Computed values

r2SCAN+rVV10 run on amorphous Al2O3 film surface with an areal OH density of 7.2/nm², inhibitor layer of FC6H4NH2 (bound by FC6H4NH2 + OH* → C6H5NF* + H2O), 0.9 molecules per nm² in a 1.11 nm² surface cell (remark: one patch of a glass that a learned potential made; the slab has a lower form) finished: mean length of the N-Al bonds to the surface = 1.83 Å, mean Bader charge of a molecule's largest adsorbed fragment = -0.84 e, change in the cell's dipole moment from the uninhibited surface (positive if its positive end points outward) = -0.08 e Å